At the GGA-PBEsol level, Hf6C5N (C2/m) shows a lattice parameter along the a axis of 16.87 Å, a lattice parameter b of 3.249 Å, a length of lattice vector c of 5.626 Å and a β (conventional cell) of 109.5 degrees.
According to GGA-PBEsol, Si substituting for Al (next to 6 Al, 2 Cu and 4 Ni) in NiCuAl2 (P2/m) (1 in 16) has a lattice parameter along the a axis of 4.267 Å, a lattice parameter b of 2.710 Å, a length of lattice vector c of 4.672 Å, an average distance from the impurity site to the 12 nearest atoms of 2.588 Å and a lattice volume change on a per-atom basis of -0.694 %.
At the GGA-PBEsol level, WMoSi$_{4}$ (P2, No. 3) shows a lattice parameter along the a axis of 4.579 Å, a lattice parameter b of 6.588 Å and a length of lattice vector c of 7.925 Å.
According to GGA-PBEsol, a Ga-for-Ge substitution (Ga$_{Ge}$) in GeSi$_{7}$ (Amm2, No. 38) (1 of 4 replaced) has a lattice parameter along the a axis of 3.848 Å, a lattice parameter b of 7.753 Å, a length of lattice vector c of 10.98 Å, an average distance from the impurity site to the 4 nearest atoms of 2.410 Å and a lattice volume change on a per-atom basis of 0.172 %.
At the GGA-PBEsol level, an Al-for-Pb substitution (Al$_{Pb}$) (site 1 of 3) in Pb$_{5}$SeTe$_{4}$ (R-3m, No. 166) (dopant: Al, 6.67%) shows a lattice parameter along the a axis of 4.477 Å, a length of lattice vector c of 54.65 Å, an average distance from the impurity site to the 6 nearest atoms of 2.918 Å and a lattice volume change on a per-atom basis of -1.948 %.
According to GGA-PBE, delta′-niobium mononitride has a lattice parameter along the a axis of 2.983 Å, a length of lattice vector c of 5.562 Å, a density ρ of 8.286 g/cm^3, an average nearest-neighbour interatomic distance of 2.213 Å and a mean separation ⟨d⟩ between nitrogen and its 6 closest neighbors of 2.213 Å. When NbN (P63/mmc) is measured, a = 2.968, c = 5.549 Å (δ', anti-NiAs type, 298 K). When NbN (rock salt (B1), Fm-3m) is measured, the density is 8.48 g/cm³ (X-ray density).
According to GGA-PBE, V substituting for Si (site 1 of 2) in alpha-Si3N4 (P31c) (1 in 12) has a lattice parameter along the a axis of 7.859 Å, a length of lattice vector c of 5.703 Å, an average distance from the impurity site to the 4 nearest atoms of 1.873 Å and a lattice volume change on a per-atom basis of 1.852 %.
According to r2SCAN+D3(BJ), HfSnSSe3 (P3m1) has a lattice parameter along the a axis of 3.745 Å and a length of lattice vector c of 12.27 Å.
At the r²SCAN level, Sb substituting for As in LiAsF6 (R-3) (1 in 4) shows a lattice parameter along the a axis of 4.926 Å, a length of lattice vector c of 13.21 Å, an average distance from the impurity site to the 6 nearest atoms of 1.890 Å and a lattice volume change on a per-atom basis of 3.125 %.
At the GGA-PBEsol level, Sn$_{3}$GeO$_{8}$ (Pmmm, No. 47) shows a lattice parameter along the a axis of 3.142 Å, a lattice parameter b of 6.608 Å and a length of lattice vector c of 6.673 Å.
At the GGA-PBEsol level, Ga$_{3}$PAsSb (Imm2, No. 44) shows a lattice parameter along the a axis of 4.057 Å, a lattice parameter b of 4.058 Å, a length of lattice vector c of 17.20 Å, a density ρ of 5.124 g/cm^3, an average nearest-neighbour interatomic distance of 2.455 Å and a shortest interatomic contact of 2.406 Å.
At the GGA-PBEsol level, WTiSi$_{2}$ (Pmm2, No. 25) shows a lattice parameter along the a axis of 3.033 Å, a lattice parameter b of 4.003 Å and a length of lattice vector c of 4.722 Å.
According to r²SCAN, HfPN3 (Amm2) has a lattice parameter along the a axis of 2.962 Å, a lattice parameter b of 5.475 Å and a length of lattice vector c of 8.720 Å.
At the GGA-PBEsol level, TiTaSi$_{4}$ (Amm2, No. 38) shows a lattice parameter along the a axis of 3.575 Å, a lattice parameter b of 3.529 Å, a length of lattice vector c of 13.56 Å, a density ρ of 6.622 g/cm^3, an average nearest-neighbour interatomic distance of 2.503 Å and a shortest interatomic contact of 2.411 Å.
According to GGA-PBE, a Li-for-Mg substitution (Li$_{Mg}$) in MgCdSTe (P3m1, No. 156) (+1% biaxial strain in the (0001) plane (indexed on the ordered cell), 1 in 9) has a lattice parameter along the a axis of 4.427 Å, a length of lattice vector c of 7.114 Å, an average distance from the impurity site to the 4 nearest atoms of 2.647 Å and a lattice volume change on a per-atom basis of 0.264 %.
According to GGA-PBEsol, In$_{4}$Ga$_{3}$AlN$_{8}$ (Cm, No. 8) has a lattice parameter along the a axis of 12.34 Å, a lattice parameter b of 3.336 Å and a length of lattice vector c of 11.62 Å.